Computed values

ωB97M-V//ωB97X-D3(BJ) gives the gas-phase dissociation MoMeF⁺ → MoF⁺ + CH3 (remark: not checked against measurements) an energy change on dissociation at 0 K of 2.37 eV.

r2SCAN on r2SCAN+rVV10 geometries predicts that an I atom (bonded to C, and to 2 Cu of the surface) of intact adsorbed EtI on bare Cu(111) (coverage 1.14 per nm²) has a Bader effective charge of iodine in the ground state of 0.03 e, a Bader charge on core-ionised I, counting the hole's positive charge of 0.23 e and an increase in the adsorbate's Bader electron population with the core hole (an overestimate of the charge transfer) of 0.80.

HSE06 gives interstitial Ar in beta-Si₃N₄ (P6₃/m, No. 176) (at the energy minimum of the migration path) (remark: not checked against measurements) an algebraically smallest eigenvalue of Pij, the elastic dipole tensor, in the 0 charge state (positive if the crystal expands) of -0.6 eV, a median of the three elastic dipole tensor eigenvalues for the defect with charge 0 (positive when the crystal tends to expand) of 12.1 eV and a largest eigenvalue of the defect force-dipole tensor at charge 0 (positive when the defect expands the lattice) of 12.1 eV.

PBEsol on r2SCAN+rVV10 geometries gives Ba-substituted rocksalt MgO (1 Ba_Mg per 16-f.u. cell) (stress-free, space group Im-3m, pseudocubic axes a ≤ b ≤ c) (remark: not checked against measurements) a mean Z*aa(O) of -2.05 e, an average Z*bb(O) of -2.05 e and an average Born effective charge of O along the c axis of -2.05 e.